Simulation summary

At the DFT-PBEsol level, tetragonal ordered Ba0.5Sr0.5FeO3 (space group P4/mmm, tetragonal) (uud state) shows a computed band-gap energy of 0.00 eV.
At the DFT-HSE06 level, monoclinic InHg2CuS4 (space group Cm, monoclinic) (-2.4% biaxial strain parallel to (100)) shows a computed band-gap energy of 0.64 eV.
At the r²SCAN+SOC level, Pd3PtCu4 (space group P4/mmm) (P4/mmm order with 33% unlike pairs) shows a computed band-gap energy of 0.00 eV.
At the OFR2 level, hexagonal TlHf2C (space group P6_3/mmc, hexagonal) shows a computed band-gap energy of 0.00 eV.
At the DFT-HSE06 level, orthorhombic ordered YGa2Sc0.5Al0.5N4 (space group Amm2, orthorhombic) (uniaxially strained by -1% along [001]) shows a computed band-gap energy of 2.70 eV.
At the DFT-HSE06 level, tetragonal Pb4SnS2Te3 (space group I4mm, tetragonal) (-0.8% biaxial strain parallel to (001)) shows a computed band-gap energy of 0.26 eV.
According to DFT-r2SCAN, ZrV2SiC4 (space group P3m1) has a computed band-gap energy of 0.00 eV.
At the AM05 level, tetragonal Au4RuSc5 (space group P4/mmm, tetragonal) shows a computed band-gap energy of 0.00 eV.